DFT results

Calculations on monoclinic GaCdAgTe2Se (#9) ((100)-plane biaxial strain: -3%) with r²SCAN yield a strain energy of 14.35 meV/atom and an average in-plane normal stress (+ tensile, − compressive) of -2.481 GPa. Calculations on low-temperature monoclinic BiBaO3 (#14) ((001)-plane biaxial strain: +3%) with PET-OMAD-S (machine-learned potential) yield a strain energy of 18.36 meV/atom and an average in-plane normal stress (+ tensile, − compressive) of 5.776 GPa. Calculations on orthorhombic Sc6Lu2SbAs7 (#44) ([010] axis strained uniaxially by -1%) with GGA-PBEsol yield a strain energy of 1.259 meV/atom and a σ (uniaxial, tension positive) of -2.008 GPa. With SevenNet-0 (machine-learned potential), we obtain for trigonal Ag2CaSrAsP (#164) ((0001)-plane biaxial strain: -1.5%) a strain energy of 4.803 meV/atom and an average in-plane normal stress (+ tensile, − compressive) of -2.250 GPa. Calculations on cubic Laves phase PbAu2 ((001) biaxial strain, ε∥ = -1.5%, ε⊥ = 0) with EAM (force field) yield a strain energy of 7.019 meV/atom and an average in-plane normal stress (+ tensile, − compressive) of -3.698 GPa. Calculations on monoclinic GaCuTeS (#9) ((001)-plane biaxial strain: -2%) with GGA-PBEsol yield a strain energy of 4.853 meV/atom and an average in-plane normal stress (+ tensile, − compressive) of -1.751 GPa. With HSE, we obtain for Hf5Cd4Al (P4/mmm) (+1% biaxial strain in the (001) plane) (remark: doubtful) a strain energy of 1.094 meV/atom. Calculations on rhombohedral Zn6CdSe7 (#160) ((0001) biaxial strain, ε∥ = +1.5%, ε⊥ = 0) with Stillinger-Weber (force field) yield a strain energy of 5.175 meV/atom and an average in-plane normal stress (+ tensile, − compressive) of 2.342 GPa. With GGA-PBEsol, we obtain for trigonal Al3GaSbAs3 (#156) ((0001)-plane biaxial strain: -1.2%) a strain energy of 3.243 meV/atom and an average in-plane normal stress (+ tensile, − compressive) of -1.783 GPa. Calculations on tetragonal Al4Co2RhRu (#139) ((001)-plane biaxial strain: +0.75%) with r²SCAN yield a strain energy of 1.741 meV/atom and an average in-plane normal stress (+ tensile, − compressive) of 3.027 GPa. Calculations on rhombohedral TlAgO2 (#166) ((11-20)-plane biaxial strain: +2.4%) with SevenNet-l3i5 (machine-learned potential) yield a strain energy of 9.802 meV/atom and an average in-plane normal stress (+ tensile, − compressive) of 3.812 GPa. With SevenNet-l3i5 (machine-learned potential), we obtain for MnAl2TiO6 (R3) (+0.5% biaxial strain in the (0001) plane) (remark: not the ground state) a strain energy of 0.650 meV/atom and an average in-plane normal stress (+ tensile, − compressive) of 2.104 GPa.